α-cristobalite GeO2 [P41212] by r2SCAN meta-GGA (remark: doubtful) => calculated band gap 4.07 eV [measured: GeO2 (rutile, P42/mnm): band gap = 4.6 eV]
BiNbSe4 [Cmmm, No. 65] by DFT (PBE) (remark: doubtful) => density of states within about 0.2 eV of the Fermi level 0.311 states/eV per atom
K3TaO8 [I-42m, No. 121] by r2SCAN meta-GGA => volume 15.0 Å³/atom
YInO3 [R3c, No. 161] by DFT (PBEsol) => lowest optical phonon at the zone centre (negative if imaginary) 136.7 cm⁻¹
Hf3CN2 [P2/m, No. 10], under biaxial strain of +2% in the (100) plane by r2SCAN meta-GGA => density of states within about 0.4 eV of the Fermi level 0.253 states/eV per atom, energy relative to the unstrained cell 16.65 meV/atom, mean in-plane stress, positive in tension 11.08 GPa
Ti2SiGe [Pmmm] by DFT (PBEsol) (remark: doubtful) => density of states at the Fermi level 0.525 states/eV per atom
ordered ZnCl1.5Br0.5 [P-6m2, No. 187] by PBEsol+D3(BJ) => lowest optical phonon at the zone centre (negative if imaginary) -31.80 cm⁻¹
MnP-type NiSi [Pnma, No. 62], pressurized to 4 GPa by MS2 => calculated band gap 0.00 eV [measured: NiSi (Pnma) at ambient pressure: band gap = 0 eV (metallic, no gap)]
Na2PtC2 [P-3m1, No. 164] by DFT (PBE) => calculated band gap 0.31 eV
Mg3PAs [Cmme, No. 67] by AM05 => electron effective mass 0.11 m_e
Cs6CoZnCl10 [I-42m, No. 121], uniaxial [110] strain of -2.4%, laterally clamped by DFT (PBEsol) => largest spin moment on one atom 2.377 μB, energy relative to the unstrained cell 1.795 meV/atom, uniaxial stress, positive in tension -0.617 GPa
YInTe2Cl2, nanosheet by GLLB-SC => electron effective mass 0.88 m_e
tetragonal BaTiO3 [P4mm, No. 99], uniaxially strained by -1% along [100] by GW (G0W0 from PBE) => calculated band gap 3.40 eV [measured: unstrained BaTiO3 (perovskite, P4mm): band gap = 3.3 eV (approximate)]
LaIr3 [R-3m, No. 166], under biaxial strain of -0.8% in the (0001) plane by optB88-vdW (remark: doubtful: the average over energy may be far from the value at the Fermi level itself, and can even change the other way) => density of states within about 0.4 eV of the Fermi level 0.851 states/eV per atom
Sn3SeTe2 [P-3m1, No. 164], pressurized to 8 GPa by PET-OMAD-S (machine-learned potential) (remark: without LO-TO splitting) => highest zone-center phonon 161 cm-1
SrCaTi2O6 [I-42m, No. 121], +4.5% shear deformation between [100] and [001] by rigid-ion Morse (force field) (remark: without LO-TO splitting) => highest zone-center phonon 881 cm-1
SbI3 [P63, No. 173], uniaxially strained by -1.2% along [11-20] by HSE06@PBE => calculated smallest direct gap 2.558 eV [measured: unstrained SbI3 (R-3): band gap = 2.3 eV]
In2NSb [R3m], -1.5% uniaxial strain along [11-20] by PET-OMat-S (machine-learned potential) => energy relative to the unstrained cell 0.179 meV/atom, uniaxial stress, positive in tension -0.166 GPa
SnSi5C6 [P3m1, No. 156], under biaxial strain of +1.2% in the (0001) plane by DFT (PBE) => lattice constant a 3.215 Å, lattice constant c 15.63 Å, density 3.930 g/cm³, mean distance to the nearest neighbour 1.912 Å, shortest distance from C to its first shell of neighbours 1.853 Å, longest distance from C to its first shell of neighbours 2.070 Å
In2AlAs3 [Imm2, No. 44], using the In2AlP3 cell parameters by DFT (PBEsol) (remark: doubtful) => static dielectric constant 13.5
YNb [P-6m2, No. 187] by DFT (PBE) => formation energy 0.48 eV/atom
Co2Ni2Si7Ge [Fmm2, No. 42] by DFT (PBEsol) => density of states within about 0.4 eV of the Fermi level 0.218 states/eV per atom
B4 ZnO by PET-MAD-S 1.6 (machine-learned potential) => lowest optical phonon at the zone centre (negative if imaginary) 92.97 cm⁻¹
VFe3N [Pm-3m, No. 221] by MACE-MPA-0 (machine-learned potential) => formation energy -0.16 eV/atom